{"formula": "CuCd2Ti6", "sg": "Fmmm, No. 69", "case": "uniaxially strained by +1.5% along [010]", "xc": "DFT (r2SCAN)", "density of states within about 0.2 eV of the Fermi energy [states/eV per atom]": 0.759}